{"compound": "HfGeW2O10", "space_group": "No. 25", "method": "PET-OMat-S (machine-learned potential)", "remark": "doubtful: the cell and its end members may not have kept one structure", "alloy formation enthalpy from the Pmma parent compounds HfWO5 and GeWO5 [meV atom⁻¹]": -8.189}